First-principles data

- magnesium gold aluminum oxide (Mg2AuAlO4) (P2/m): HSE06 calculated direct gap E_g^dir 2.36 eV, calculated band-gap energy (incl. SOC) 2.07 eV
- ordered PbHf0.75Ti0.25O3 (Pc): r2SCAN high-frequency dielectric constant ε_∞ (r2SCAN) 5.63
- lithium scandium selenide (LiSc3Se4) (I4/mmm): r2SCAN modulus of rigidity 50 GPa, Young's modulus (Y) 122 GPa
- CaZn2Si2 (I4/mmm): r2SCAN mean atomic volume 18 Å³ per atom
- NiTaVO6 (C2/m), (021) surface: r2SCAN (remark: perhaps lowered by a distortion) specific surface energy 0.9 J/m²
- Cu20Ge3Si3 (R3m): r2SCAN modulus of rigidity 54 GPa, Young's modulus (Y) 145 GPa
- Sb2OSe2 (C2/m): HSE06+D3 calculated energy band gap 1.2 eV
- Ba2Y2Sc2HfRu2As2O8 (I4/mmm): LDA K_0 167 GPa